{"formula": "bare Mo(110)", "case": "reaction MoCl5 → MoCl4* + Cl* at a full inhibitor layer of p-toluidine (bound by toluidine → C7H8N* + ½ H2; 2.0 per nm²), less one molecule per cell,, 1.54 nm² cell", "xc": "r2SCAN+rVV10", "remark": "not checked against measurements; other bonds change too", "reaction energy with the products still adsorbed, referenced to the separated reactants [eV]": -7.66}
{"formula": "RuAl(110) with 4.0 Br per nm² on the terrace", "case": "etch step *AlBr + *Br → AlBr2(g) (the Al is an adatom, and takes Br from the terrace), 1.00 nm² cell", "xc": "r2SCAN+rVV10", "remark": "not checked against measurements; r2SCAN+rVV10's magnetism here may be an artefact", "ΔE_reaction (product adsorbed, most stable form found) [eV]": 0.45}
{"formula": "reaction Ti(N(CH3)2)* + H* → Ti* + HN(CH3)2* on Al-terminated Al3Ti(110)", "xc": "rev-vdW-DF2", "remark": "this method puts whole depositions too far uphill; the program warned about an electronic state", "reaction energy with each species adsorbed separately [eV]": 0.57}
{"formula": "reaction Ti(N(CH3)2)3(NH2)(Cp)* → Ti(HN(CH3)2)(N(CH3)2)2Cp(NH)* on N/Ti-terminated TiN(100)", "xc": "rev-vdW-DF2", "remark": "this method puts whole depositions too far uphill", "reaction energy with each species adsorbed separately [eV]": -0.89}
{"formula": "the reaction N2O* → N2* + O* on Rh(111)", "xc": "RPBE//rev-vdW-DF2", "remark": "not checked against measurements", "reaction energy with each species adsorbed separately [eV]": -2.58}
{"formula": "the reaction CCHCC* → CHC* + C2* on W(110)", "xc": "rev-vdW-DF2", "remark": "not checked against measurements", "reaction energy with each species adsorbed separately [eV]": -1.31}
{"formula": "otherwise H-covered Si(001) with a (2×1) reconstruction", "case": "reaction GeCl2(g) → GeCl2* (addition to dangling bonds; the Ge atom bridges the two sites) at the two atoms of one dimer (bare Ge and bare Ge), 2.36 nm² cell", "xc": "rev-vdW-DF2//r2SCAN+rVV10", "remark": "not checked against measurements", "reaction energy ΔE, separated reactants → product [eV]": -1.11}
{"formula": "the reaction SiF* → F* + Si* on Si-terminated IrSi(011) (axes b < a < c)", "xc": "optB88-vdW//rev-vdW-DF2", "remark": "not checked against measurements", "reaction energy with each species adsorbed separately [eV]": -0.18}
{"formula": "dissociation step *RuH(PF3) → *RuH + *PF3 on the (0001) facet of Ru", "xc": "RPBE//rev-vdW-DF2", "remark": "this method puts whole depositions too far uphill; a bond is so stretched that an adsorbate may be little more than its pieces; a ligand is bound by another atom than usual", "reaction energy with each species adsorbed separately [eV]": -0.07}
{"formula": "the reaction C2H4* → 2 CH2* on Ru/Si-terminated CsCl-type RuSi(110)", "xc": "RPBE//rev-vdW-DF2", "remark": "not checked against measurements", "reaction energy with each species adsorbed separately [eV]": 1.53}
{"formula": "amorphous Si3N4 with 4.3 NH2 and 4.3 NH per nm²", "case": "reaction N-H* + HfCl4 → N-HfCl3* + HCl at a full inhibitor layer of CF3COOH (bound by CF3COOH + NH2* → C2O2F3* + NH3; 3.4 per nm²), 1.16 nm² cell", "xc": "optB88-vdW//r2SCAN+rVV10", "remark": "not checked against measurements; its edge-sharing tetrahedra may be unusually reactive; one patch of a glass that a learned potential made; the slab has a lower form", "reaction energy with the products still adsorbed, referenced to the separated reactants [eV]": 0.22, "reaction energy between isolated reactants and isolated products [eV]": 0.12}
{"formula": "the reaction TiBr2* + H* → TiBr* + HBr* on Al-terminated γ-TiAl(110)", "xc": "optB88-vdW//rev-vdW-DF2", "remark": "this method puts whole depositions too far uphill", "reaction energy with each species adsorbed separately [eV]": 2.46}